Calculated properties

Cu(111) (clean surface), reaction Ru(tmm)(CO)3 → Ru(tmm)(CO)2* + CO* (Ru(tmm)(CO)3 = tricarbonyl(trimethylenemethane)ruthenium) at a full inhibitor layer of methanesulfonic acid (bound by MeSO3H → CH3SO3* + ½ H2; 5.4 per nm²), 1.48 nm² cell, gas at 10 Pa by transition-state theory on r2SCAN+rVV10 (remark: not checked against measurements; a higher saddle may lie on the way; a surface atom is drawn up, over an unknown barrier; an unconfirmed saddle; the inhibitors move aside, over an unknown barrier; the product can fall back, so it assumes a further step that takes 1 s; the reference layer relaxed to a lower form; with estimated vibrations) -> lg(r_net / s⁻¹) per site, competing pathways excluded, T = 150 °C -29.6, lg(r_net / s⁻¹) per site, competing pathways excluded, T = 250 °C -26.4, lg(r_net / s⁻¹) per site, competing pathways excluded, T = 350 °C -24.3
amorphous Al2O3 with 7.2 OH/nm², reaction O-H* + MoCl5 → O-MoCl4* + HCl at a full inhibitor layer of methanesulfonic acid (bound by MeSO3H + OH* → CH3SO3* + H2O; 3.6 per nm²), less one molecule per cell,, 1.11 nm² cell, gas at 10 Pa by transition-state theory on HSE06-D3(BJ)//r2SCAN+rVV10 (remark: not checked against measurements; one patch of a glass that a learned potential made; the slab has a lower form; with estimated vibrations) -> lg(r_net / s⁻¹) per site, competing pathways excluded, T = 250 °C 3.0, lg(r_net / s⁻¹) per site, competing pathways excluded, T = 400 °C 2.3, lg(r_net / s⁻¹) per site, competing pathways excluded, T = 550 °C 1.8